V substituting for Nb in NbSiAs (P4/nmm) (1 in 8) was studied in PET-OMat-S (machine-learned potential), where its substitution energy equals 0.6 eV.
Within DFT-PBEsol, a (111) film of Ta (about 10 Å thick) is found to have a density of states within about 0.2 eV of the Fermi level of 1.251 states/eV per atom.
Bi on the vanadium site in MoS₄V (P6̄m2, hexagonal) (1-in-4 replacement) was studied in PBE+D3(BJ), where its lattice constant a equals 3.227 Å, its lattice constant c equals 11.86 Å, its mean distance from the doped site to its 6 nearest neighbours equals 2.622 Å and its change in volume per atom equals 5.806 %.
Within MACE-MPA-0 (machine-learned potential), Al₂GaInO₆ (Cm, monoclinic) is found to have a volume of 11 Å³/atom.
Within DFT (LDA), a (100) slab of dimanganese antimonide (P4/nmm, tetragonal) (thickness t = 7.7 Å) (remark: not the ground state; doubtful: the cells may differ in a second way, such as a distortion that only some of them made, so their differences needn't come from the stated change) is found to have a magnetic moment of 1.8 μB/atom.
A neutral Be vacancy defect (site 1 of 3) in Be₁₂Pt (I4/mmm, tetragonal) (52-atom supercell, Pt-rich conditions) was studied in MACE-MPA-0 (machine-learned potential), where its formation energy equals 0.3 eV.
A (101̄0) slab of hexagonal Laves phase Os₂Zr (thickness t = 13.4 Å) was studied in DFT (LDA), where its density of states within about 0.2 eV of the Fermi level equals 1.134 states/eV per atom.
A (100) slab of CoFe₃ (Pmma, orthorhombic) (thickness t = 5.9 Å) was studied in DFT-PBEsol, where its work function equals 5.0 eV.
Within r2SCAN+SOC, a (010) slab of VW₃ (Cmmm, orthorhombic) (thickness t = 6.7 Å) (remark: doubtful: it includes the strain energy of another functional's geometry) is found to have a surface energy of 3.5 J/m2.
A (010) slab of wolframite-type scandium orthotantalate (thickness t = 17.0 Å) was studied in B3LYP, where its calculated smallest direct gap equals 5.990 eV.
The (001) surface of KF (Fm-3m) (16.3 Å film) was studied in PBE+D4, where its surface energy equals 0.2 J/m2.
Within rev-vdW-DF2, a (001) slab of HfN₃Zr₂ (I4/mmm, tetragonal) (thickness t = 13.7 Å) is found to have a density of states within about 0.2 eV of the Fermi level of 0.377 states/eV per atom.